{"formula": "Y4FeRuNi2", "sg": "I4/mmm", "xc": "DFT-HSE06", "bulk modulus [GPa]": 95}
{"formula": "Cu1 In1 Ni1", "sg": "F-43m", "xc": "DFT-HSE06", "bulk modulus [GPa]": 95}
{"formula": "Au1 Rh1 Ti4", "sg": "P4/mmm", "xc": "MACE-MPA-0 (machine-learned potential)", "bulk modulus [GPa]": 163}
{"formula": "Sr2TiO4 (strontium orthotitanate)", "sg": "Pbam", "xc": "DFT-PBEsol", "bulk modulus [GPa]": 122}
{"formula": "Al1 As3 Ga3 Sb1", "sg": "Amm2", "xc": "PET-MAD-S 1.6 (machine-learned potential)", "bulk modulus [GPa]": 62}
{"formula": "Al2 Hf3 W1", "sg": "P-3m1", "xc": "MACE-MPA-0 (machine-learned potential)", "bulk modulus [GPa]": 160}
{"formula": "Mg2 O6 Si1 Sn1", "sg": "C2/m", "xc": "DFT-PBEsol", "bulk modulus [GPa]": 169}
{"formula": "Ba1 Li2 Se2", "sg": "I4/mmm", "xc": "PET-OMAD-S (machine-learned potential)", "bulk modulus [GPa]": 38}
{"formula": "CdThF6", "sg": "Fm-3m", "xc": "DFT-HSE06", "bulk modulus [GPa]": 63}
{"formula": "Co3 Ir1 Sb4 Se3 Te1", "sg": "R3", "xc": "DFT-PBEsol", "bulk modulus [GPa]": 125}
{"formula": "In1 Na1 S1 Te1", "sg": "Cc", "xc": "DFT-PBEsol", "bulk modulus [GPa]": 23}
{"formula": "Ca1 Ge1 In4 Se8", "sg": "R3m", "xc": "SevenNet-0 (machine-learned potential)", "bulk modulus [GPa]": 40}
{"formula": "ZrWGeS6", "sg": "P3m1", "xc": "rVV10", "bulk modulus [GPa]": 44}
{"formula": "Br4 In1 K1 Rb2", "sg": "P2/m", "xc": "MACE-MPA-0 (machine-learned potential)", "bulk modulus [GPa]": 13}
{"formula": "Cs3Ag2Cl", "sg": "P4/mmm", "xc": "DFT-PBEsol", "bulk modulus [GPa]": 12}
{"formula": "LaPt2Cd2", "sg": "I4/mmm", "xc": "MACE-MPA-0 (machine-learned potential)", "bulk modulus [GPa]": 82}
{"formula": "Hg1 Te5 Zn4", "sg": "I-4m2", "xc": "DFT-PBEsol", "bulk modulus [GPa]": 48}
{"formula": "Cs1 Rb1 S1", "sg": "F-43m", "xc": "DFT-PBEsol", "bulk modulus [GPa]": 17}
{"formula": "Cu1 Ni1 Zr4", "sg": "P4/mmm", "xc": "DFT-HSE06", "bulk modulus [GPa]": 117}
{"formula": "Cd1 Pd4 Sn1 Zn2", "sg": "P4/mmm", "xc": "PET-OMAD-S (machine-learned potential)", "remark": "doubtful: it relaxed to a cell whose proportions differ from the given one's by over 8%", "bulk modulus [GPa]": 135}
{"formula": "MgO2", "sg": "Pa-3", "xc": "DFT (LDA)", "bulk modulus [GPa]": 153}
{"formula": "Hg1 Mg1 O2", "sg": "C2/c", "xc": "DFT-PBEsol", "bulk modulus [GPa]": 101}
{"formula": "Pd2Sn3", "sg": "P-3m1", "xc": "MACE-MPA-0 (machine-learned potential)", "bulk modulus [GPa]": 74}
{"formula": "As1 Hf4 N2 Sn1", "sg": "P-6m2", "xc": "DFT-PBEsol", "bulk modulus [GPa]": 175}